{"formula": "amorphous InGaZnO_x (In/Ga/Zn molar ratio 5/1/6)", "case": "O atom (bonded to 1 In, 1 Ga and 2 Zn; 2.84 Å from the defect) at an O vacancy holding one H (charge -1; as H on metal; the missing O was bonded to 1 In, 1 Ga and 2 Zn; nearest metals Zn at 1.9 Å, Ga at 1.9 Å, In at 2.2 Å, Zn at 2.3 Å and Zn at 3.4 Å)", "xc": "HSE06 on r2SCAN geometries", "remark": "such values missed their lab check; a learned potential made the glass; it may ionize in a larger cell; metals trap two of the electrons, and in HSE06 such forms are almost never as stable as charge +1", "oxygen-17 quadrupolar coupling C_Q [MHz]": 4.45}
{"formula": "gas-phase dissociative electron attachment e⁻ + ZrCp(NMe2)2 → Zr(NMe2)2⁻ + Cp", "xc": "r2SCAN-D4//ωB97X-D3(BJ)", "remark": "not checked against measurements", "thermochemical threshold at 0 K [eV]": 3.95}
{"formula": "a shorted capacitor of wurtzite Al0.67Sc0.33N (0001) between Ti-ended TiN(111) electrodes", "case": "8 cation planes thick, ordered alloy with zigzag chains of the rarer cation, rock-salt TiN strained to fit the film, abrupt single-domain model, with 1/3 N removed for each outermost cation at its top interface, polarized toward the top interface", "xc": "LDA on r2SCAN+rVV10 geometries", "remark": "not checked against measurements; the electrode is strained by up to 5.6%", "Φn(top interface) − Φn(stoichiometric top interface) [eV]": -1.10}
{"formula": "α-cristobalite SiO2(101) terminated by 4.9 non-geminal single silanol groups per nm²", "case": "reaction OH* + EtSH → SEt* + H2O (surface group's replacement), slab model with a 1.63 nm² lateral cell", "xc": "transition-state theory on ωB97M-V//r2SCAN+rVV10", "remark": "not checked against measurements", "log10 of the surface reaction rate constant in s⁻¹, starting from the adsorbed state, at 300 °C": -2.6, "log10 of the surface reaction rate constant in s⁻¹, starting from the adsorbed state, at 400 °C": -0.4}
{"formula": "oxygen vacancy in amorphous In–Ga–Zn–O (In:Ga:Zn = 1:3:2)", "case": "average over sites", "xc": "r2SCAN + transition-state theory", "remark": "a learned potential made the glass; not checked against measurements", "common logarithm of the vacancy jump frequency in s⁻¹ over the lowest barrier, charge state +2, at 100 °C": 4.8, "common logarithm of the vacancy jump frequency in s⁻¹ over the lowest barrier, charge state +2, at 250 °C": 7.1, "common logarithm of the vacancy jump frequency in s⁻¹ over the lowest barrier, charge state +2, at 400 °C": 8.5}
{"formula": "TiPt8", "sg": "I4/mmm", "case": "averaged over orientations, single crystal with fully diffuse surfaces", "xc": "r2SCAN + a Boltzmann size-effect model", "remark": "not checked against measurements; its bulk resistivity comes from a calculation that missed its lab check", "resistivity at 295 K for a film thickness of 5 nm [uOhm cm]": 20.5, "resistivity at 295 K for a film thickness of 10 nm [uOhm cm]": 16.5, "resistivity at 295 K for a film thickness of 20 nm [uOhm cm]": 14.3, "resistivity at 295 K for a film thickness of 50 nm [uOhm cm]": 13.0}
{"formula": "interstitial Ir in a-SiN:H with 20 at.% H", "case": "charge state 0, averaged over cells", "xc": "DFT (r2SCAN)", "remark": "not checked against measurements; the glass is a bond-switching model; may be too low, as a lower state was found", "energy barrier to migrate 10 Å from the most stable site [eV]": 3.54}
{"formula": "monoclinic HfO2", "sg": "P21/c", "case": "As on Hf's site, charge -1, no free-carrier scattering, 1e20 defects/cm³", "xc": "PBEsol (partly with r2SCAN force constants) + T-matrix and Boltzmann transport", "remark": "the same calculation in r2SCAN missed its lab check on dopants that give free carriers; the defect's scattering is probably a little low; the host's anharmonic force constants fit less well than usual", "mode-averaged phonon-defect scattering rate at ν = 1.5 THz [ns⁻¹]": 1.3, "mode-averaged phonon-defect scattering rate at ν = 2 THz [ns⁻¹]": 4.5, "mode-averaged phonon-defect scattering rate at ν = 3 THz [ns⁻¹]": 22, "mode-averaged phonon-defect scattering rate at ν = 4 THz [ns⁻¹]": 48, "mode-averaged phonon-defect scattering rate at ν = 6 THz [ns⁻¹]": 52, "mode-averaged phonon-defect scattering rate at ν = 8 THz [ns⁻¹]": 88}
{"formula": "the gas-phase ion-pair formation e⁻ + AsOF2 → AsF2⁺ + O⁻ + e⁻", "xc": "CCSD(T)//ωB97X-D3(BJ)", "remark": "not checked against measurements", "thermochemical threshold at 0 K [eV]": 11.03}
{"formula": "NH2N adsorbed on Mo/N-terminated β-Mo2N(001)", "xc": "rev-vdW-DF2", "d(N_ads–Mo_surf), shortest [angstrom]": 2.12, "d(N–N) in the adsorbate [angstrom]": 1.46, "N–H bond length in the adsorbate [angstrom]": 1.02}
{"formula": "the reaction cymene* → cyclo[C(C(CH3)2)CHCHC(CH3)CHCH]* + H* on Ru(0001)", "case": "cymene: p-cymene", "xc": "optB88-vdW//rev-vdW-DF2", "remark": "not checked against measurements", "reaction energy with each species adsorbed separately [eV]": -0.58}
{"formula": "gaseous InBr2I", "case": "name: dibromoiodoindium", "xc": "r2SCAN-D4//ωB97X-D3(BJ)", "remark": "not checked against measurements", "IP_vert [eV]": 9.63, "adiabatic ionization energy [eV]": 9.54, "adiabatic electron affinity [eV]": 2.53}
{"formula": "single gas-phase pair of neutral Be and P atoms", "case": "lowest-lying state found, measured from the free-atom dissociation limit", "xc": "scalar-relativistic r2SCAN", "remark": "not checked against measurements", "interaction potential at an internuclear distance of 0.3 Å [eV]": 697.9, "interaction potential at an internuclear distance of 0.35 Å [eV]": 497.6, "interaction potential at an internuclear distance of 0.4 Å [eV]": 359.5, "interaction potential at an internuclear distance of 0.45 Å [eV]": 263.4, "interaction potential at an internuclear distance of 0.5 Å [eV]": 195.9, "interaction potential at an internuclear distance of 0.6 Å [eV]": 113.9}
{"formula": "bare Ir(111)", "case": "etch step CHF3(g) → CHF2 (on 1 Ir) + F (on 1 Ir) (CHF3 breaking its C-F bond), 1.02 nm² cell", "xc": "rev-vdW-DF2//r2SCAN+rVV10", "remark": "not checked against measurements; a structure isn't fully relaxed", "energy barrier from the adsorbed state [eV]": 1.84, "transition-state energy relative to the separated reactants [eV]": 1.68, "reverse barrier [eV]": 1.64, "overall barrier (largest rise from any state to a later one) [eV]": 1.84}
{"formula": "the reaction Ni(cyclo[C(CHCH3)CHCHCHCH])* → Ni* + cyclo[C(CHCH3)CHCHCHCH]* on Si-terminated NiSi2(111)", "xc": "harmonic transition-state theory on r2SCAN+rVV10//rev-vdW-DF2", "remark": "the same calculation in rev-vdW-DF2 missed its lab check on barriers", "base-10 logarithm of the per-site reverse rate constant in s⁻¹ at 300 °C and unit coverages": 12.3}
{"formula": "amorphous oxide of In and Zn in the atomic ratio 1:3", "case": "Zn atom (bonded to 4 O; 3.82 Å from the defect) at interstitial H (charge -1; as H on metal; nearest metals Zn at 1.7 Å, In at 1.9 Å, Zn at 2.6 Å, Zn at 2.8 Å and Zn at 3.2 Å)", "xc": "HSE06 on r2SCAN geometries", "remark": "such values missed their lab check; a learned potential made the glass; usually not the lowest form at this charge", "⁶⁷Zn quadrupolar coupling constant C_Q [MHz]": 33.5}